Computed values

Task: estimate the HSE result for FeLaSi2 (001) [Cmcm] (slab thickness = 8.0 Å) (remark: doubtful).
Answer: work function 3.57 eV